L10 PdFe in P4/mmm, No. 123 was studied in vdW-DF-cx, where its heat of formation equals -0.03 eV atom⁻¹.
Within WC, Zn4HgSe4Te in R3m, No. 160 (remark: doubtful: it includes the strain energy of another functional's geometry) is found to have a heat of formation of -0.45 eV atom⁻¹.
intermetallic Ru2PtMn in Pmmm, No. 47 was studied in hybrid DFT (HSE06) (remark: doubtful: it includes the strain energy of another functional's geometry), where its heat of formation equals 0.08 eV atom⁻¹.
Within DFT (LDA), the lead cadmium tin telluride Pb2CdSnTe4 in R3m, No. 160 (remark: doubtful: it includes the strain energy of another functional's geometry) is found to have a heat of formation of -0.30 eV atom⁻¹.
NiAgPd2In2 in P3m1 was studied in MACE-MPA-0 (machine-learned potential), where its heat of formation equals -0.30 eV atom⁻¹.
Within MACE-MPA-0 (machine-learned potential), the calcium lanthanum iron germanide CaLaFe4Ge4 in P4/mmm, No. 123 (remark: doubtful: it relaxed to a cell whose proportions differ from the given one's by over 8%) is found to have a heat of formation of -0.37 eV atom⁻¹.
V5Co7 in C2/m was studied in PET-OMat-S (machine-learned potential), where its heat of formation equals -0.10 eV atom⁻¹.
Within DFT (LDA), ZrHfSe2Te2 in C2/m, No. 12 (remark: doubtful: it includes the strain energy of another functional's geometry) is found to have a heat of formation of -1.04 eV atom⁻¹.
Within DFT (r2SCAN), SbGa3Se4Te2 in Cm, No. 8 is found to have a heat of formation of -0.45 eV atom⁻¹.
the lead copper oxide PbCu3O4 in Pc, No. 7 was studied in optPBE-vdW (remark: doubtful: it includes the strain energy of another functional's geometry), where its heat of formation equals -0.66 eV atom⁻¹.
Within OFR2, Mg4KPAs2 in P4/mmm, No. 123 is found to have a heat of formation of -0.69 eV atom⁻¹.
Pb3Ge2O7 in R-3c was studied in DFT (r2SCAN) (remark: doubtful: it includes the strain energy of another functional's geometry), where its heat of formation equals -1.61 eV atom⁻¹.
Within SG4, Mg2SbN3 in C2/c, No. 15 is found to have a heat of formation of -0.39 eV atom⁻¹.
Within DFT-PBEsol, Hg4MgSTe4 in Imm2, No. 44 is found to have a heat of formation of -0.32 eV atom⁻¹.
Within DFT (r2SCAN), intermetallic MgTi2Pt9 in P4/mmm, No. 123 is found to have a heat of formation of -0.88 eV atom⁻¹.
the ruthenium germanide Ru8Ge in I4/mmm, No. 139 was studied in DFT-PBEsol, where its heat of formation equals 0.05 eV atom⁻¹.